First-principles data

formula	symmetry	case	method	remark	quadrupole coupling eQVzz/h of ¹⁷O [MHz]
monoclinic hafnium oxide	P2₁/c, monoclinic	fluorine at an interstitial site paired with a sulfur substitutional on oxygen (Fᵢ–S_O), charge 0, spin 1/2, on the O site with 3 Hf at a mean 2.08 Å, about C1 symmetry, nucleus: O with 4 Hf at 2.16 to 2.31 Å, 2.94 Å from the atom with the most spin	DD-PBE0 on HSE06 geometries	this charge is never the stable one; the sign means little, as η is near 1	0.70